Computed values

r2SCAN and PBEsol+U predicts that Sr$_2$FeCrAsO$_3$ in P4/nmm has a ν of the strongest IR band of 379 cm⁻¹, an integrated molar absorption coefficient of the strongest IR band of 1520 km/mol, a total IR intensity of 5832 km/mol and a largest ω$_{LO}$ among the polar modes of 693 cm⁻¹. r2SCAN meta-GGA predicts that BiMgO(PO$_4$) in P2$_1$/c has a ν of the strongest IR band of 1033 cm⁻¹, an integrated molar absorption coefficient of the strongest IR band of 746 km/mol, a total IR intensity of 6254 km/mol and a largest ω$_{LO}$ among the polar modes of 1130 cm⁻¹. r2SCAN meta-GGA predicts that Cu$_2$GaBS$_4$ in I$\bar{4}$ has a ν of the strongest IR band of 599 cm⁻¹, an integrated molar absorption coefficient of the strongest IR band of 1026 km/mol, a total IR intensity of 2331 km/mol and a largest ω$_{LO}$ among the polar modes of 622 cm⁻¹. r2SCAN+rVV10 and r2SCAN gives 3R-zirconium dichloride in R3m a ν of the strongest IR band of 258 cm⁻¹, an integrated molar absorption coefficient of the strongest IR band of 88.8 km/mol, a total IR intensity of 114 km/mol and a largest ω$_{LO}$ among the polar modes of 351 cm⁻¹. r2SCAN+rVV10 and r2SCAN gives TiSn$_6$F$_{16}$ in C2/c a ν of the strongest IR band of 385 cm⁻¹, an integrated molar absorption coefficient of the strongest IR band of 1412 km/mol, a total IR intensity of 10738 km/mol and a largest ω$_{LO}$ among the polar modes of 615 cm⁻¹. r2SCAN meta-GGA predicts that Sr$_4$GeN$_4$ in C2/c has a ν of the strongest IR band of 403 cm⁻¹, an integrated molar absorption coefficient of the strongest IR band of 1410 km/mol, a total IR intensity of 8570 km/mol and a largest ω$_{LO}$ among the polar modes of 655 cm⁻¹. r2SCAN meta-GGA gives Ga$_4$SnO$_7$ in Pmn2$_1$ a ν of the strongest IR band of 522 cm⁻¹, an integrated molar absorption coefficient of the strongest IR band of 879 km/mol, a total IR intensity of 7071 km/mol and a largest ω$_{LO}$ among the polar modes of 839 cm⁻¹. r2SCAN+rVV10 and r2SCAN predicts that RbGeBr$_3$ (rubidium germanium bromide) in Pna2$_1$ has a ν of the strongest IR band of 160 cm⁻¹, an integrated molar absorption coefficient of the strongest IR band of 226 km/mol, a total IR intensity of 794 km/mol and a largest ω$_{LO}$ among the polar modes of 217 cm⁻¹. r2SCAN+rVV10 and r2SCAN predicts that Ba$_2$SeS in R$\bar{3}$m has a ν of the strongest IR band of 158 cm⁻¹, an integrated molar absorption coefficient of the strongest IR band of 466 km/mol, a total IR intensity of 1133 km/mol and a largest ω$_{LO}$ among the polar modes of 238 cm⁻¹. r2SCAN+rVV10 and r2SCAN gives CsAuS in Cmcm a ν of the strongest IR band of 324 cm⁻¹, an integrated molar absorption coefficient of the strongest IR band of 111 km/mol, a total IR intensity of 260 km/mol and a largest ω$_{LO}$ among the polar modes of 340 cm⁻¹. r2SCAN meta-GGA gives CsInP$_2$O$_7$ (cesium indium pyrophosphate) in P2$_1$/c a ν of the strongest IR band of 1159 cm⁻¹, an integrated molar absorption coefficient of the strongest IR band of 1567 km/mol, a total IR intensity of 7329 km/mol and a largest ω$_{LO}$ among the polar modes of 1253 cm⁻¹. r2SCAN+rVV10 and r2SCAN predicts that BaErAgSe$_3$ in Cmcm has a ν of the strongest IR band of 111 cm⁻¹, an integrated molar absorption coefficient of the strongest IR band of 368 km/mol, a total IR intensity of 1125 km/mol and a largest ω$_{LO}$ among the polar modes of 199 cm⁻¹. r2SCAN and PBEsol+U predicts that NiScON in P4/mmm has a ν of the strongest IR band of 410 cm⁻¹, an integrated molar absorption coefficient of the strongest IR band of 2015 km/mol, a total IR intensity of 5140 km/mol and a largest ω$_{LO}$ among the polar modes of 644 cm⁻¹. r2SCAN meta-GGA predicts that NaGaSi$_2$O$_6$ in C2/c has a ν of the strongest IR band of 874 cm⁻¹, an integrated molar absorption coefficient of the strongest IR band of 1251 km/mol, a total IR intensity of 7101 km/mol and a largest ω$_{LO}$ among the polar modes of 1168 cm⁻¹. r2SCAN+rVV10 and r2SCAN predicts that Cs$_2$Hg$_3$Se$_4$ in Ibam has a ν of the strongest IR band of 233 cm⁻¹, an integrated molar absorption coefficient of the strongest IR band of 167 km/mol, a total IR intensity of 956 km/mol and a largest ω$_{LO}$ among the polar modes of 245 cm⁻¹. r2SCAN meta-GGA predicts that PbZrO$_3$ (lead zirconate) in Cm has a ν of the strongest IR band of 215 cm⁻¹, an integrated molar absorption coefficient of the strongest IR band of 1051 km/mol, a total IR intensity of 6895 km/mol and a largest ω$_{LO}$ among the polar modes of 760 cm⁻¹. r2SCAN meta-GGA gives SrAl$_2$(P$_2$O$_7$)$_2$ in P$\bar{1}$ a ν of the strongest IR band of 1015 cm⁻¹, an integrated molar absorption coefficient of the strongest IR band of 1756 km/mol, a total IR intensity of 15756 km/mol and a largest ω$_{LO}$ among the polar modes of 1308 cm⁻¹. r2SCAN meta-GGA gives Ag$_2$Cu$_2$TiS$_4$ in I$\bar{4}$2m a ν of the strongest IR band of 426 cm⁻¹, an integrated molar absorption coefficient of the strongest IR band of 895 km/mol, a total IR intensity of 1350 km/mol and a largest ω$_{LO}$ among the polar modes of 445 cm⁻¹. r2SCAN meta-GGA gives ZnMoO$_4$ (zinc molybdate) in C2/m a ν of the strongest IR band of 699 cm⁻¹, an integrated molar absorption coefficient of the strongest IR band of 974 km/mol, a total IR intensity of 4124 km/mol and a largest ω$_{LO}$ among the polar modes of 1012 cm⁻¹. r2SCAN meta-GGA predicts that Ba$_4$Sb$_2$O$_9$ in P6$_3$/m has a ν of the strongest IR band of 642 cm⁻¹, an integrated molar absorption coefficient of the strongest IR band of 2333 km/mol, a total IR intensity of 9331 km/mol and a largest ω$_{LO}$ among the polar modes of 715 cm⁻¹. r2SCAN+U and HSE06 gives Zr$_{11}$VO$_{24}$ in P1 a ν of the strongest IR band of 328 cm⁻¹, an integrated molar absorption coefficient of the strongest IR band of 3925 km/mol, a total IR intensity of 45670 km/mol and a largest ω$_{LO}$ among the polar modes of 825 cm⁻¹. r2SCAN+U and PBEsol+U gives SrLa3Ni2O8 in Amm2 a ν of the strongest IR band of 253 cm⁻¹, an integrated molar absorption coefficient of the strongest IR band of 3826 km/mol, a total IR intensity of 11071 km/mol and a largest ω$_{LO}$ among the polar modes of 692 cm⁻¹. r2SCAN meta-GGA gives BeSe (beryllium selenide) in P4$_2$/mnm a ν of the strongest IR band of 448 cm⁻¹, an integrated molar absorption coefficient of the strongest IR band of 568 km/mol, a total IR intensity of 978 km/mol and a largest ω$_{LO}$ among the polar modes of 610 cm⁻¹. r2SCAN+rVV10 and r2SCAN predicts that Na$_2$ZnBr$_4$ in Pnma has a ν of the strongest IR band of 145 cm⁻¹, an integrated molar absorption coefficient of the strongest IR band of 99.6 km/mol, a total IR intensity of 652 km/mol and a largest ω$_{LO}$ among the polar modes of 249 cm⁻¹.